Simulation summary

r²SCAN gives Ru substituting for Ni at the coincidence interface of NiAl(110) with O-terminated α-quartz SiO2(0001) (one solute atom per 1.74 nm², matched at 15:8 surface cells, rotated by 30°, SiO2 strained by 2.9% and 0.8%) (remark: not checked against measurements; an idealized interface, with no sites tried inside the SiO2; the partner has distorted; the fracture surfaces are metastable; the conductor would break within itself first; the bare oxygen-rich face may have a lower form) a ΔEFS of a substitutional solute, bulk NiAl site to NiAl fracture surface (negative if bound) of -0.35 eV.
r²SCAN gives interfacial Cl replacing Al in the CSL-matched NiAl(110)/AlN(000-1) interface with N-terminated wurtzite AlN (solute coverage 1 atom per 0.93 nm², 8:11 coincidence cell, 12.4° rotation, AlN strained 3.7% and -2.7%) (remark: not checked against measurements; an idealized interface, with no sites tried inside the AlN; the conductor would break within itself first) a ΔEFS of a substitutional solute, bulk NiAl site to NiAl fracture surface (negative if bound) of -5.98 eV.
r²SCAN gives Cu_Al substitutional defect at the coincidence-site interface of NiAl(110) and cubic (3C) SiC(111) with Si termination (solute coverage 1 atom per 1.16 nm², 10:14 coincidence cell, 10.9° rotation, SiC strained 1.4% and -0.6%) (remark: not checked against measurements; an idealized interface, with no sites tried inside the SiC; includes a transfer of charge that parted faces wouldn't have) a surface segregation energy from a substitutional site in bulk NiAl to the SiC fracture surface (negative if favorable) of 1.83 eV.